First-principles data

iridium oxide [P4₂/mnm], solute Zr atoms, chemical potentials bounded by the elemental phases or spontaneous vacancy formation, competing compounds not considered
functional: PBEsol on r²SCAN geometries
remark: the same calculation in r2SCAN missed its lab check; this route is in doubt
activation energy for Ir-vacancy-mediated diffusion at equilibrium under Ir-rich conditions, referenced to the most stable site: 7.62 eV
equilibrium E_a for Ir-vacancy-assisted diffusion from the ground-state site, O-rich: 4.97 eV